Pd at the Σ27 (115)[1-10] symmetric tilt grain boundary in fcc Cu, substituting for Cu 2.0 Å from the boundary plane, one solute atom per 1.00 nm² by r2SCAN meta-GGA (remark: this method missed its lab check) => segregation energy from substitutional solution in bulk copper (negative when the solute is bound) -0.07 eV